DFT results

Formula & Space group & System & Method & Remark & Result \\
\hline
Ca$_{2}$Cu & Pnma, No. 62 & r2SCAN-optimized geometry with lattice parameters b < a < c & DFT (r2SCAN) & without dispersion, so weakly bound layers or chains may lie too far apart & ρλ along the a axis at constant λ 22.1 ×10⁻¹⁶ Ω m²; ρ₀λ product along b (constant mean free path approximation) 17.5 ×10⁻¹⁶ Ω m²; ρλ along the c axis at constant λ 20.2 ×10⁻¹⁶ Ω m²; ρλ (constant λ, from direction-averaged σ) 19.8 ×10⁻¹⁶ Ω m² \\
Hf$_{2}$Pd & I4/mmm, No. 139 & after r2SCAN structural relaxation & DFT (r2SCAN) & - & ρλ along the a axis at constant λ 12.0 ×10⁻¹⁶ Ω m²; ρλ along the c axis at constant λ 12.3 ×10⁻¹⁶ Ω m²; ρλ (constant λ, from direction-averaged σ) 12.1 ×10⁻¹⁶ Ω m² \\
marcasite-type NiSb$_{2}$ & - & DFT-r2SCAN optimised structure, c$_{0}$ < a$_{0}$ < b$_{0}$ & r²SCAN + SOC & - & ρλ along the a axis at constant λ 16.1 ×10⁻¹⁶ Ω m²; ρ₀λ product along b (constant mean free path approximation) 17.5 ×10⁻¹⁶ Ω m²; ρλ along the c axis at constant λ 13.5 ×10⁻¹⁶ Ω m²; ρλ (constant λ, from direction-averaged σ) 15.5 ×10⁻¹⁶ Ω m² \\
AlB2-type LuB$_{2}$ & - & after r2SCAN structural relaxation & DFT-PBEsol & - & ρλ along the a axis at constant λ 9.61 ×10⁻¹⁶ Ω m²; ρλ along the c axis at constant λ 11.7 ×10⁻¹⁶ Ω m²; ρλ (constant λ, from direction-averaged σ) 10.2 ×10⁻¹⁶ Ω m² \\
L21 ScCu$_{2}$Ga & - & after r2SCAN structural relaxation & DFT (r2SCAN) & - & product of bulk resistivity and electron mean free path, ρ₀λ, for constant mean free path 13.0 ×10⁻¹⁶ Ω m² \\
β1-Cu$_{3}$Al & - & - & hybrid DFT (HSE06) & not checked against measurements; the lattice has imaginary phonons at 295 K in one or more functionals & product of bulk resistivity and electron mean free path, ρ₀λ, for constant mean free path 7.11 ×10⁻¹⁶ Ω m² \\
La$_{2}$IrIn$_{8}$ & P4/mmm, No. 123 & after r2SCAN structural relaxation & DFT-PBEsol & - & ρλ along the a axis at constant λ 14.4 ×10⁻¹⁶ Ω m²; ρλ along the c axis at constant λ 35.3 ×10⁻¹⁶ Ω m²; ρλ (constant λ, from direction-averaged σ) 17.9 ×10⁻¹⁶ Ω m² \\
SrPd$_{2}$Ge$_{2}$ & I4/mmm, No. 139 & after r2SCAN structural relaxation & DFT (r2SCAN) & - & ρλ along the a axis at constant λ 10.8 ×10⁻¹⁶ Ω m²; ρλ along the c axis at constant λ 12.3 ×10⁻¹⁶ Ω m²; ρλ (constant λ, from direction-averaged σ) 11.3 ×10⁻¹⁶ Ω m² \\
Ca$_{2}$Pd$_{2}$Ga & C2/c, No. 15 & r²SCAN geometry, b < c < a setting & DFT (r2SCAN) & - & ρλ (constant λ, from direction-averaged σ) 35.3 ×10⁻¹⁶ Ω m² \\
ZrCo3B2 & P6/mmm & r2SCAN structure & hybrid DFT (HSE06) & the lattice has imaginary phonons at 295 K in one or more functionals & ρλ along the a axis at constant λ 28.6 ×10⁻¹⁶ Ω m²; ρλ along the c axis at constant λ 6.17 ×10⁻¹⁶ Ω m²; ρλ (constant λ, from direction-averaged σ) 12.9 ×10⁻¹⁶ Ω m² \\
Lu$_{5}$Ir$_{2}$ & C2/c, No. 15 & r²SCAN geometry, b < c < a setting & hybrid DFT (HSE06) & - & ρλ (constant λ, from direction-averaged σ) 34.4 ×10⁻¹⁶ Ω m² \\
Ta$_{2}$Se$_{3}$ & P2$_{1}$/m, No. 11 & r2SCAN-optimized geometry with lattice parameters b < a < c & r²SCAN + SOC & - & ρλ (constant λ, from direction-averaged σ) 47.2 ×10⁻¹⁶ Ω m² \\
CsCl-type NiBe & - & - & LAK & not checked against measurements; the lattice has imaginary phonons at 295 K in one or more functionals & product of bulk resistivity and electron mean free path, ρ₀λ, for constant mean free path 8.64 ×10⁻¹⁶ Ω m² \\
rock-salt LaSe & Fm-3m, No. 225 & after r2SCAN structural relaxation & DFT (r2SCAN) & without dispersion, so weakly bound layers or chains may lie too far apart & product of bulk resistivity and electron mean free path, ρ₀λ, for constant mean free path 12.3 ×10⁻¹⁶ Ω m² \\
CuZr$_{2}$S$_{4}$ & Fd-3m, No. 227 & after r2SCAN structural relaxation & r²SCAN + SOC & - & product of bulk resistivity and electron mean free path, ρ₀λ, for constant mean free path 22.1 ×10⁻¹⁶ Ω m² \\
Mg$_{5}$Hg$_{3}$ & P6$_{3}$/mcm, No. 193 & after r2SCAN structural relaxation & DFT-PBEsol & - & ρλ along the a axis at constant λ 16.8 ×10⁻¹⁶ Ω m²; ρλ along the c axis at constant λ 14.3 ×10⁻¹⁶ Ω m²; ρλ (constant λ, from direction-averaged σ) 15.9 ×10⁻¹⁶ Ω m² \\